First-principles data

La2Zn2Sn (Immm) by PET-OMat-S (machine-learned potential) => V/N 25.9 Å^3/atom